HSE06 run on CsLiTe [No. 129] finished: calculated band gap = 3.1 eV
r2SCAN run on Ba2TaWO6 [No. 225] finished: density = 8.95 g/cm³, cohesive energy = 6.60 eV/atom
PBE run on LaSn2 [No. 191] finished: net magnetic moment = 0.0 μB per atom
r2SCAN run on W3ReB2 [No. 42], without spin polarization finished: density = 17.43 g/cm³, cohesive energy = 7.57 eV/atom, states at Fermi level = 0.527 per eV per atom
mBJ run on LiAgAl2S4 [No. 7] finished: calculated excess of the least direct gap over the band gap in mBJ = 0.19 eV
PBEsol run on HfZrCo4 [No. 216], compare: unasked finished: band gap in PBEsol = 0.00 eV
r²SCAN+rVV10 run on TlCu(SO4)(OH) [No. 11] finished: formation energy = -1.3 eV per atom
HSE06 run on Tl4PbTe3 [R-3m] finished: bulk modulus in HSE06 = 15 GPa, shear modulus in HSE06 = 10 GPa, Young's modulus in HSE06 = 25 GPa
r2SCAN run on BiCdO2Br [No. 11] finished: volume = 20 Å³ per atom
r2SCAN run on FeCo2ZnC [No. 12] (remark: the magnetic order is undecided) finished: largest atomic moment = 2.20 μB, magnetisation = 0.00 T, size of the spin polarisation at Fermi level = 0.0 %, lead of parallel spins over the best other order = -2 meV per magnetic atom
r2SCAN run on SmMn6Ge6 [No. 191] finished: volume = 15 Å³ per atom
r2SCAN run on LaPt2Si2 [No. 139] finished: shear modulus = 51 GPa, Young's modulus = 137 GPa